Calculated properties

Crystal & Case & Method & Remark & Transition-state energy relative to that on the clean surface, both referenced to the gas phase [eV] \\
\hline
reaction Ru(tmm)(CO)3* → Ru(CO)3* + tmm* on Ru(0001) precovered with 7.5 NH per nm² & 1.59 nm² cell, tmm: trimethylenemethane & RPBE//rev-vdW-DF2 & the barrier may be too high, as the path starts above the reactants' lowest state; DFT didn't follow the whole path; the clean surface's value is doubtful; it binds differently on the clean surface & 2.26 \\
the reaction HCOOH* → CHOH* + O* on Mo(110) precovered with 7.1 F per nm² & 1.12 nm² cell & RPBE//rev-vdW-DF2 & the barrier may be too high, as the path starts above the reactants' lowest state; the layer rearranges into a higher form than its reference, and a lower one may exist & 0.50 \\
reaction MoO2Cl2* + H* → MoO2Cl* + HCl* on Si-terminated tetragonal MoSi2(112) precovered with 7.3 H per nm² & slab area 1.24 × 10⁻¹⁴ cm² per cell & rev-vdW-DF2 & this method missed its lab check on clean surfaces' barriers; the barrier may be far too high, as the path may not begin at the reactant's lowest pose; the surface itself rearranges; the layer rearranges into a higher form than its reference, and a lower one may exist; the clean surface's value is doubtful & 0.98 \\
reaction AlH3(N(CH3)3)* → AlH2(N(CH3)3)* + H* on Al-terminated θ-CuAl2(001) precovered with 2.2 dmap per nm² & 1.83 nm² cell, dmap: 1-dimethylamino-2-propoxide & r2SCAN+rVV10//rev-vdW-DF2 & the same calculation in rev-vdW-DF2 missed its lab check on clean surfaces' barriers; the saddle has no imaginary mode on a rigid slab; the surface itself rearranges; the clean surface's cell may differ in width & 0.81 \\
the reaction Rh(acac)3* → Rh(CH3C(O)CHC(CH2)O)(acac)2* + H* on Rh(111) precovered with 5.7 CO per nm² & 1.57 nm² cell, acac: acetylacetonate & RPBE//rev-vdW-DF2 & - & 1.14 \\
reaction Ir(MeCp)(chd)* → Ir(cyclo[C(CH2)CHCHCHCH])(chd)* + H* on Ir(111) precovered with 7.4 O per nm² & 1.61 nm² cell, chd: 1,3-cyclohexadiene & rev-vdW-DF2 & this method missed its lab check on clean surfaces' barriers; the barrier may be too high, as the path starts above the reactants' lowest state & 0.62 \\
reaction H2* → 2 H* on Ni/Si-terminated NiSi(111) precovered with 2.6 Si per nm² & slab area 1.16 × 10⁻¹⁴ cm² per cell & RPBE//rev-vdW-DF2 & it binds differently on the clean surface & 0.34 \\
reaction Ni(acac)2* → Ni(CH3C(O)CC(CH3)O)(acac)* + H* on Al/Ni-terminated NiAl(110) precovered with 21.9 Ni per nm² & 1.64 nm² cell, acac: acetylacetonate & optB88-vdW//rev-vdW-DF2 & the same calculation in rev-vdW-DF2 missed its lab check on clean surfaces' barriers; the surface itself rearranges; the program warned about an electronic state; it binds differently on the clean surface & -1.75 \\